Calculated properties

crystal, space group, case, method, remark, ΔE_rxn per atom removed (overall reaction) [eV]
am-Al2O3 with 7.2 F per nm² of surface, -, "reaction Al* + 3 F* + 3 CH4(g) → Al vacancy + Al(CH3)3(g) + 3 HF(g) at a top Al atom (originally bonded to 2 O and 2 F), periodic surface cell, 1.11 nm² in area", rev-vdW-DF2//r²SCAN+rVV10, "r2SCAN+rVV10 missed its lab check on which materials etch; one patch of a glass that a learned potential made; the surface is metastable, as it has a lower form", 8.49
GaF3(01-12) with one added GaF3 unit, -, "reaction Ga* + 3 F* + 2 Sn(acac)2(g) → GaF(acac)2(g) + 2 SnF(acac)(g) at the added Ga atom (originally bonded to 6 F), periodic surface cell, 2.01 nm² in area", RPBE//r²SCAN+rVV10, r2SCAN+rVV10 missed its lab check on which materials etch, -0.63
bare m-HfO2(-111) surface, -, "reaction Hf* + 4 CF3COOH(g) → Hf vacancy holding 4 H + Hf(CF3COO)4(g) at a top Hf atom (originally bonded to 6 O), periodic surface cell, 1.31 nm² in area", ωB97M-V//r²SCAN+rVV10, r2SCAN+rVV10 missed its lab check on which materials etch, -1.69
(100)-oriented δ-ZnCl2 surface, -, "reaction Zn* + 2 Cl* + N2H4(g) → Zn vacancy + ZnCl2(N2H4)(g) at a top Zn atom (originally bonded to 4 Cl), periodic surface cell, 1.82 nm² in area", rev-vdW-DF2//r²SCAN+rVV10, not checked against measurements, 1.30
"α-AlF3, (11-20) surface", -, "reaction Al* + 3 F* + 3 Sn(acac)2(g) → Al vacancy + Al(acac)3(g) + 3 SnF(acac)(g) at a top Al atom (originally bonded to 5 F), periodic surface cell, 1.39 nm² in area", ωB97M-V//r²SCAN+rVV10, r2SCAN+rVV10 missed its lab check on which materials etch, 2.27
periodic bulk crystal of HfF4, C2/c, etch reaction HfF4(s) + 2 PMe3(g) → HfF4(PMe3)2(g), HSE06-D3(BJ)//r²SCAN+rVV10, only r2SCAN+rVV10 has a lab check's verdict, 0.65
β-Ga2O3(010) slab with a fluorinated surface holding 11.6 F per nm², -, "reaction Ga* + 3 F* + CH3OH(g) → Ga vacancy + GaF2(OCH3)(g) + HF(g) at a top Ga atom (originally bonded to 3 F and 2 O), periodic surface cell, 1.37 nm² in area", HSE06-D3(BJ)//r²SCAN+rVV10, "r2SCAN+rVV10 missed its lab check on which materials etch; the surface is metastable, as it has a lower form", 4.55
periodic bulk crystal of LaF3, P-3c1, etch reaction LaF3(s) + 3 HBr(g) → LaBr3(g) + 3 HF(g), ωB97M-V//r²SCAN+rVV10, only r2SCAN+rVV10 has a lab check's verdict, 4.71
F-terminated wurtzite ZnO(10-10) with 11.9 F/nm², -, "reaction Zn* + 2 F* + HCl(g) → Zn vacancy + ZnFCl(g) + HF(g) at a top Zn atom (originally bonded to 4 F and 1 O), periodic surface cell, 1.34 nm² in area", HSE06-D3(BJ)//r²SCAN+rVV10, "r2SCAN+rVV10 missed its lab check on which materials etch; the surface is metastable, as it has a lower form", 1.86
LaCl3(10-10), -, "reaction La* + 3 Cl* + HI(g) → La vacancy + LaCl2I(g) + HCl(g) at a top La atom (originally bonded to 8 Cl), 1.96 nm² cell", RPBE//r²SCAN+rVV10, r2SCAN+rVV10 missed its lab check on which materials etch, 2.25
(100) facet of HfF4, -, "reaction Hf* + 4 F* + Htfac(g) → Hf vacancy + HfF3(tfac)(g) + HF(g) (tfac = trifluoroacetylacetonate) at a top Hf atom (originally bonded to 6 F), periodic surface cell, 1.52 nm² in area", HSE06-D3(BJ)//r²SCAN+rVV10, r2SCAN+rVV10 missed its lab check on which materials etch, 3.05
ScF3(100) (6-fold coordinated site), -, "reaction Sc* + 3 F* + 3 Al(CH3)3(g) → Sc vacancy + Sc(CH3)3(g) + 3 AlF(CH3)2(g) at a top Sc atom (originally bonded to 6 F), periodic surface cell, 1.62 nm² in area", ωB97M-V//r²SCAN+rVV10, r2SCAN+rVV10 missed its lab check on which materials etch; includes a rearrangement of the surface; the vacancy's form may be peculiar to r2SCAN+rVV10, 6.17